Task: estimate the AM05 result for neutral C at an interstitial site in TiCo₂NiSi₂ in P2₁/m (24-atom cell, from the pure elements) (remark: doubtful: it includes the strain energy of another functional's geometry).
Answer: defect formation enthalpy ΔH_f 0.72 eV

Task: estimate the PBEsol+D3(BJ) result for a neutral P-on-Al antisite (site 1 of 5) in Al4P3As in Amm2 (32-atom cell, from the pure elements) (remark: doubtful: it includes the strain energy of another functional's geometry).
Answer: defect formation enthalpy ΔH_f 2.81 eV